Within r2SCAN, Y2ZrIr2In3 (space group Amm2) is found to have a C11 of 118 GPa, a C12 of 90.9 GPa, a C13 of 75.1 GPa, a C22 of 146 GPa, a C23 of 72.8 GPa and a C33 of 171 GPa.
Within r2SCAN+U, AlGaCoO<sub>4</sub> (space group P4<sub>1</sub>22, tetragonal) is found to have a C11 of 347 GPa, a C12 of 98.2 GPa, a C13 of 166 GPa, a C33 of 277 GPa, a C44 of 125 GPa and a C66 of 55.9 GPa.
Ir<sub>2</sub>Y<sub>3</sub>Si<sub>2</sub> (space group Cmcm, orthorhombic) was studied in r2SCAN, where its C44 equals 60.0 GPa, its C55 equals 76.7 GPa and its C66 equals 55.0 GPa.
Within r2SCAN+rVV10, C<sub>30</sub>H<sub>30</sub>Gd<sub>2</sub>N<sub>2</sub>O<sub>16</sub> (space group P-1, triclinic) is found to have a C11 of 49.2 GPa, a C12 of 24.7 GPa, a C13 of 27.2 GPa, a C22 of 60.7 GPa, a C23 of 15.5 GPa and a C33 of 25.3 GPa.
YBiB<sub>2</sub>O<sub>6</sub> (space group R-3, rhombohedral) was studied in r2SCAN, where its C11 equals 250 GPa, its C12 equals 113 GPa, its C13 equals 106 GPa, its C33 equals 149 GPa, its C44 equals 58.0 GPa and its C14 equals 27.1 GPa.
Within r2SCAN+rVV10, Y<sub>2</sub>SeS<sub>2</sub> (space group Immm, orthorhombic) is found to have a C11 of 116 GPa, a C12 of 29.5 GPa, a C13 of 28.8 GPa, a C22 of 153 GPa, a C23 of 38.1 GPa and a C33 of 69.0 GPa.
Y2OSe2 (space group Ibam) was studied in r2SCAN, where its C11 equals 109 GPa, its C12 equals 77.9 GPa, its C13 equals 52.1 GPa, its C22 equals 180 GPa, its C23 equals 47.1 GPa and its C33 equals 152 GPa.
BaRuO4 (space group P21/c) was studied in r2SCAN, where its C46 equals -4.3 GPa.